Cr3C2 (Cmcm), +2.4% uniaxial strain along [010], other dimensions held by r²SCAN → DOS within ~0.2 eV of E_F 0.687 states/eV per atom, ΔE vs. the undeformed cell 8.095 meV atom⁻¹, uniaxial stress σ (positive in tension) 12.07 GPa
Cs2Rb2KCuBi2 (R-3m) by HSE06 → calculated minimum direct energy gap 0.893 eV, harmonic mean of the directional hole effective masses 2.036 m_0
Ta5VPt2 (P-4m2), no spin by r²SCAN → DOS within ~0.4 eV of E_F 0.986 states/eV per atom
scheelite CaWO4, +2.25% shear strain between [110] and [001] by BLYP → calculated minimum direct energy gap 3.999 eV
Mn2FeSi (F-43m) by OFR2 (remark: doubtful) → formation enthalpy -0.38 eV atom⁻¹
V4Cu5O12 (C2/c) by MACE-MPA-0 (machine-learned potential) → K_0 136 GPa
Co7In (Fm-3m) by r²SCAN (remark: doubtful: two programs disagree under PBEsol) → VRH Poisson's ratio 0.353
Sr2LuNbO6 (C2/m) by GGA-PBEsol → volume per atom 13.7 A^3/atom
Ca3LaPd4 (P4/mmm) by MACE-MPA-0 (machine-learned potential) (remark: without LO-TO splitting) → ω_max(Γ) 203 cm^-1
Zr2VCr2N5 (R3m), on the lattice of Ti2VCr2N5 by r²SCAN (remark: doubtful) → magnetic moment per atom 0.32 Bohr magnetons per atom
C9H5N (P-1), +1.5% biaxial strain in the (001) plane, other dimensions held by rVV10 → harmonic mean of the directional hole effective masses 2.736 m_0, ΔE vs. the undeformed cell 0.360 meV atom⁻¹, mean in-plane normal stress in the tension-positive convention 0.324 GPa
Co2PdPtFe8 (C2/m) by MACE-MPA-0 (machine-learned potential) (remark: without LO-TO splitting) → ω_max(Γ) 259 cm^-1